DFT results

Y2Pd3PtGe4 (space group #115)
functional: r²SCAN
worst-axis ρ0λ: 18.7 ×10⁻¹⁶ Ω m²

Cu6AuGe (space group #187)
functional: r²SCAN
worst-axis ρ0λ: 13.6 ×10⁻¹⁶ Ω m²

Ca2Rh4CuAs3 (space group #115)
functional: r²SCAN
worst-axis ρ0λ: 19.6 ×10⁻¹⁶ Ω m²

TlNi2S2 (space group #139)
functional: r²SCAN
worst-axis ρ0λ: 91.0 ×10⁻¹⁶ Ω m²

CaLa2Ni (space group #63)
functional: r²SCAN
worst-axis ρ0λ: 36.6 ×10⁻¹⁶ Ω m²

Ba2Fe2Si2C (space group #12)
functional: r²SCAN
worst-axis ρ0λ: 119 ×10⁻¹⁶ Ω m²

Zr2AlN MAX phase
functional: r²SCAN
worst-axis ρ0λ: 16.6 ×10⁻¹⁶ Ω m²

Lu5Sn3O (space group #193)
functional: r²SCAN
worst-axis ρ0λ: 57.3 ×10⁻¹⁶ Ω m²

Sc3CuN (space group #74)
functional: r²SCAN
worst-axis ρ0λ: 27.1 ×10⁻¹⁶ Ω m²

V5W7 (space group #12)
functional: r²SCAN
worst-axis ρ0λ: 9.15 ×10⁻¹⁶ Ω m²

Zr5Ge2As (space group #140)
functional: r²SCAN
worst-axis ρ0λ: 42.2 ×10⁻¹⁶ Ω m²

V2Ir9Cu (space group P4/mmm)
functional: r²SCAN
worst-axis ρ0λ: 17.2 ×10⁻¹⁶ Ω m²